DFT results

We ran PBEsol ΔSCF on r2SCAN+rVV10 geometries on a surface Cu atom (bonded to 9 Cu, and to N of the adsorbate; 0.1 Å above the adsorbate-free surface's top heavy atom; one of 2 alike) beside intact adsorbed MeNHNH2 on bare Cu(111) slab (coverage 1.14 per nm²) (remark: its lab check passed, but had no case like this) and found that its core-level Cu 2p3/2 binding energy (from the Fermi level, calibrated to one measured line) is 932.56 eV and its core-level Cu 2p3/2 binding-energy shift (relative to the substrate's own line) is -0.25 eV.